Computed values

Calculations on Br substituting for S (site 2 of 3) in Cu3SbS4 [Pmn21] (1 in 16) with SOGGA11 yield a density of states within about 0.4 eV of the Fermi level of 0.389 states/eV per atom.
Calculations on Mn substituting for Ru in Ru3Rh [P63/mmc] (1 in 18) with PBEsol yield a substitution energy of -0.15 eV.
Calculations on orthorhombic W3V3Nb2 [Cmmm] with r²SCAN yield a volume of 15.4 Å³ per atom.
Calculations on a (110)-oriented surface of full-Heusler InNi2Zr (film 4.4 angstroms in thickness) with MS-PBEl yield a work function of 3.88 eV.